Calculated properties

The band of the umbrella of SiH3 bonded to Ge (one mode per cell) at the reacting site after the step SiH4(g) → SiH3* + H* (at neighbouring atoms of two dimers in one row (bare Ge and bare Ge)) on clean Si(001)-2×1 (2.4 nm² cell) was studied in GGA-PBEsol (remark: not checked against measurements; the product may have lower forms; rough, from few k-points), where its infrared intensity (per cell, summed over both in-plane directions) equals 89 km/mol.
Within r2SCAN+rVV10, the band of the O-H stretch of OH bonded to Hf and Si (one mode per cell) at the reacting site before the step O-H* + (O)2HfCl2* → (O)3HfCl* + HCl (earlier: HfCl4 binds at O-H and loses Cl as HCl, then the grafted group loses Cl as HCl to another O-H) on amorphous SiO₂ with a surface OH density of 4.1 nm⁻² (1.5 nm² cell) (remark: not checked against measurements; one small patch, and a learned potential made the glass) is found to have an infrared intensity (per cell, field normal to the surface) of 55 km/mol.